Calculated properties

formula	system	method	net spin moment (charge +2) [μB]	net spin moment (charge +1) [μB]	net spin moment (charge 0) [μB]	net spin moment (charge -2) [μB]
baddeleyite-type hafnia	O interstitial (O_i)	HSE06	0	1	0	0